DFT results

[r2SCAN+U+rVV10] NaCu2HgCl6 (C2/c): Cu 3d electron count per atom (filled states) = 9.6, copper 3d band centre (filled states only, Fermi level at zero) = -2.50 eV, Hg 5d electron count per atom (filled states) = 9.9, mercury 5d band centre (filled states only, Fermi level at zero) = -6.17 eV, Cl 3p electron count per atom (filled states) = 5.6, chlorine 3p band centre (filled states only, Fermi level at zero) = -2.77 eV
[r2SCAN+rVV10] triclinic C18H38FeN14Ni (P-1): N 2p electron count per atom (filled states) = 3.8, occupied N 2p band center relative to the valence band maximum = -5.22 eV, H 1s electron count per atom (filled states) = 0.6, occupied H 1s band center relative to the valence band maximum = -6.71 eV